Simulation summary

gas-phase reaction Sr(Me-amd)2 → Sr(Me-amd) + Me-amd, Me-amd: N,N'-dimethylacetamidinato; PBE0-D3(BJ); shortest Sr-N distance to the leaving ligand in the reactant 2.477 Å; longest Sr-N distance to the leaving ligand in the reactant 2.480 Å; total Wiberg-Mayer bond order to the leaving ligand 0.34; Bader charge on the leaving ligand in the reactant -0.82 e; electronic dissociation energy to unrelaxed fragments 409 kJ/mol
the gas-phase reaction Sr(guan)2 → Sr(guan) + guan, guan: N,N'-diisopropyl-2-dimethylamidoguanidinato; PBE0-D3(BJ); shortest Sr-N distance to the leaving ligand in the reactant 2.475 Å; longest Sr-N distance to the leaving ligand in the reactant 2.501 Å; total Wiberg-Mayer bond order to the leaving ligand 0.35; Bader charge on the leaving ligand in the reactant -0.81 e; electronic dissociation energy to unrelaxed fragments 446 kJ/mol